crystal & system & method & result \\
\hline
gas-phase protolysis Ni(tmeda)Cl2 + HI → Ni(tmeda)ClI + HCl & tmeda: tetramethylethylenediamine & ωB97X-D3(BJ) & Ni-Cl distance (reacting bond in the first reactant) 2.21 Å; Ni-Cl Mayer bond order (reacting bond in the first reactant) 0.83; Hirshfeld charge on the Ni in the first reactant 0.28 e; H-I distance (reacting bond in the second reactant) 1.61 Å; H-I Mayer bond order (reacting bond in the second reactant) 0.99 \\
reactant complex of the gas-phase ligand exchange Ni(tmeda)Cl2 + AlH3 → NiH(tmeda)Cl + AlH2Cl & triplet; tmeda: tetramethylethylenediamine & ωB97X-D3(BJ) & Ni-Cl distance (bond that the reaction breaks) 2.29 Å; Ni-Cl Mayer bond order (bond that the reaction breaks) 0.64; Al-H distance (bond that the reaction breaks) 1.62 Å; Al-H Mayer bond order (bond that the reaction breaks) 0.86; Ni-H distance (bond that the reaction forms) 3.92 Å; Ni-H Mayer bond order (bond that the reaction forms) 0.00 \\
pre-reaction complex of the gas-phase silylation NiCl$_2$ + Si$_2$H$_6$ → Ni(SiH$_3$)Cl + SiH$_3$Cl & triplet & ωB97X-D3(BJ) & Ni-Cl distance (bond that the reaction breaks) 2.19 Å; Ni-Cl Mayer bond order (bond that the reaction breaks) 0.84; Si-Si distance (bond that the reaction breaks) 2.32 Å; Si-Si Mayer bond order (bond that the reaction breaks) 0.89; Ni-Si distance (bond that the reaction forms) 2.69 Å; Ni-Si Mayer bond order (bond that the reaction forms) 0.25 \\
gaseous NiClBr & name: bromochloronickel & ωB97X-D3(BJ) & Ni-Cl distance 2.068 Å; Ni-Br distance 2.198 Å; Br-Ni-Cl angle 180 degrees \\